When atomic fluorine on Cu(100) (F areal density 1.7 nm⁻², minimum-energy site) is calculated with rev-vdW-DF2 (remark: has an imaginary mode, so a lower structure may lie near), the imaginary vibrational frequency of F in the fixed host (lowest of three modes) is 115 cm⁻¹, the frequency ν of the second stiffest of the three localized F modes with the host held fixed is 242 cm-1 and the largest of the three fluorine vibration frequencies in the rigid-lattice approximation is 346 cm-1.